hydroxylated w-ZnO(0001) with a bridging OH coverage of 5.6 nm⁻², surface Zn atom (bonded to 3 O, and to C of the adsorbate; 1.0 Å below the adsorbate-free surface's top heavy atom) beside reacted ZnEt2 (split into C2H5Zn (on O) and C2H5 (on Zn)), adsorption density 0.92 nm⁻² by HSE06 ΔSCF on r2SCAN+rVV10 geometries (remark: its lab check passed, but had no case like this; the slab has an unscreened polarization field; the slab's own field lowers the top's lines by roughly 0.2 eV against the substrate's; other products may be lower) => core-level Zn 2p3/2 binding-energy shift (relative to the substrate's own line) -0.07 eV